Calculated properties

With HISS, we obtain for CuSn4 in Ccce (+2% uniaxial strain along [010]) (remark: doubtful) an energy relative to the unstrained cell of 3.206 meV/atom. With rSCAN, we obtain for BaSrCa2Sb2O in #107 (biaxial ε∥ = -2.4%, (001) plane) an energy relative to the unstrained cell of 12.21 meV/atom and a mean in-plane stress, positive in tension of -2.792 GPa. With r2SCAN, we obtain for ordered Zr0.5Ti0.5O2 in #5 (biaxial ε∥ = +1.5%, (001) plane) an energy relative to the unstrained cell of 3.768 meV/atom and a mean in-plane stress, positive in tension of 3.087 GPa. With r2SCAN, we obtain for Ta2WO8 in Cm (+0.75% biaxial strain in the (001) plane) an energy relative to the unstrained cell of 2.530 meV/atom and a mean in-plane stress, positive in tension of 3.829 GPa. With PBEsol, we obtain for Ca3SiO in #74 (biaxial ε∥ = -2%, (001) plane) an energy relative to the unstrained cell of 7.621 meV/atom and a mean in-plane stress, positive in tension of -3.105 GPa. With rVV10, we obtain for Sb2O3 in #14 (biaxial ε∥ = -3.6%, (010) plane) an energy relative to the unstrained cell of 14.52 meV/atom and a mean in-plane stress, positive in tension of -3.805 GPa. Calculations on zinc-blende ZnS in #216 (-3% axial strain in the [001] direction) with PET-OMat-S (machine-learned potential) yield an energy relative to the unstrained cell of 3.047 meV/atom and a uniaxial stress, positive in tension of -1.611 GPa. Calculations on BeZnGe2As4 in #82 (+0.5% axial strain in the [110] direction) with r2SCAN yield an energy relative to the unstrained cell of 0.209 meV/atom and a uniaxial stress, positive in tension of 0.632 GPa. Calculations on ZrFe4Au in #216 (biaxial ε∥ = -1%, (001) plane) with MACE-MPA-0 (machine-learned potential) yield an energy relative to the unstrained cell of 2.449 meV/atom and a mean in-plane stress, positive in tension of -2.799 GPa. With PBEsol, we obtain for InAl3N4 in P3m1 (+3% uniaxial strain along [0001], other dimensions held) an energy relative to the unstrained cell of 10.99 meV/atom and a uniaxial stress, positive in tension of 10.17 GPa. With r2SCAN, we obtain for In3AlAs2Sb2 in P3m1 (+2% uniaxial strain along [0001]) an energy relative to the unstrained cell of 3.594 meV/atom and a uniaxial stress, positive in tension of 1.910 GPa. Calculations on Ba3Sc2Cu2O5S2 in #139 (-2.25% strain along [001], no Poisson relaxation) with MACE-MPA-0 (machine-learned potential) yield an energy relative to the unstrained cell of 2.586 meV/atom and a uniaxial stress, positive in tension of -2.195 GPa. With r2SCAN, we obtain for MgYScHfO6 in #146 (biaxial ε∥ = -2.4%, (0001) plane) an energy relative to the unstrained cell of 15.95 meV/atom and a mean in-plane stress, positive in tension of -8.917 GPa. Calculations on NaGeO6I in P312 (-3% biaxial strain in the (0001) plane, other dimensions held) with PBEsol yield an energy relative to the unstrained cell of 24.16 meV/atom and a mean in-plane stress, positive in tension of -10.75 GPa. Calculations on zinc-blende CdTe in F-43m (-1.6% uniaxial strain along [110]) with bond-order (force field) yield an energy relative to the unstrained cell of 1.198 meV/atom and a uniaxial stress, positive in tension of -0.700 GPa. With PET-OMat-S (machine-learned potential), we obtain for Pd3Au in #139 (-2.25% (100) biaxial strain, out-of-plane dimension fixed) an energy relative to the unstrained cell of 18.04 meV/atom and a mean in-plane stress, positive in tension of -8.427 GPa.